r²SCAN+rVV10 run on XeF2 on an initially clean (100) surface of MgO, coverage 0.71 per nm², intact (remark: at best metastable, as a reacted form is lower in r2SCAN+rVV10) finished: surface deformation energy = 0.05 eV, E(adsorbate in adsorbed geometry) − E(relaxed free adsorbate) = 0.02 eV, interaction energy of the deformed adsorbate and surface = -0.64 eV, nonlocal dispersion contribution to the adsorption energy = -0.19 eV, ΔZPE of adsorption = 0.01 eV, highest-frequency harmonic mode of the adsorbate = 530 cm-1